Crystal & Symmetry & Method & V/N [Å³/atom] \\
\hline
FrUTaO6 & P4122 & r2SCAN meta-GGA & 17.6 \\
Y2AgAu2 & I4/mmm & r2SCAN meta-GGA & 22.3 \\